Calculated properties

According to PBEsol ΔSCF on r²SCAN+rVV10 geometries, a C atom (in C5HF6O2; bonded to 3 F and C; C-F 1.33 to 1.38 Å, C-C 1.53 Å) of reacted hexafluoroacetylacetone (enol) (split into C5HF6O2 (on Y) and H (on O)) on fluorinated (111)-oriented bixbyite Y2O3 surface with 3.1 μ-F per nm² (adsorption density 0.52 nm⁻²) (remark: its lab check passed, but had no case like this; other products may be lower; less sure, as electrons probably drifted into a level that the hole pulls down) has a core-level C 1s binding energy (from the vacuum level of the adsorbate-free surface, calibrated to one measured line) of 297.45 eV.

According to r²SCAN ΔSCF on r²SCAN+rVV10 geometries, a C atom (in C3NiO3; bonded to O and Ni; one of 3 alike) of the adsorbed product of the step Ni(CO)4 → Ni(CO)3* + CO on (0001) face of beta-Si3N4 bearing 6.0 NH2 and 6.0 NH species per square nanometre (adsorption density 0.67 nm⁻²) (remark: its lab check passed, but had no case like this; the product may have lower forms; less sure, as electrons probably drifted into a level that the hole pulls down) has a core-level C 1s binding energy (from the vacuum level of the adsorbate-free surface, calibrated to one measured line) of 291.18 eV.